DFT results

According to a switching path (energies and Berry phases in r2SCAN), wurtzite MgO in P63mc has an ideal switching field of 21.9 MV/cm.
According to r2SCAN, CaCu2Sn2Y in #156 has a calculated band gap of 0.00 eV.
According to HSE06, InPTe3Zn3 in #160 (carriers: both) has an electron mass in HSE06, in the lightest direction of 0.11 mₑ, an electron mass in HSE06, in the heaviest direction of 0.19 mₑ, a density-of-states mass of the electrons in HSE06 of 0.12 mₑ, an assured density-of-states mass of the electrons in HSE06 of 0.12 mₑ, a complexity factor of the electrons in HSE06 of 0.9 and an assured complexity factor of the electrons in HSE06 of 0.9.
At the a thermal average over PBEsol's bands (fitted to HSE06's, with spin-orbit coupling) level, ZrBr2 (zirconium(II) bromide) in #194 (carriers: holes) shows a holes' conductivity mass on HSE06's bands of 0.583 mₑ.
According to r2SCAN+rVV10 with independent particles and HSE06's gap, AlGaMg3Te4 in #119 has a spread of the onset of absorption between polarisations of 0.87 eV, an electronic permittivity by independent particles of 6.70, a limiting solar efficiency of a film 500 nm thick of 11.6 % and an absorption coefficient at 589 nm of 2.10 per μm.
According to r2SCAN, B6MgV2 in #191 has a volume of 8.3 Å³/atom.
At the r2SCAN with the gap of G0W0 from r2SCAN, with independent particles level, LiO6Ti2Y in #26 (gap: G0W0) shows a highest principal long-wave refractive index of 2.15 and an energy of the single oscillator that stands for its dispersion of 8.6 eV.
At the r2SCAN level, the (001) facet of TiAl3 (titanium trialuminide) in #139 shows a surface energy of 1.76 J/m2.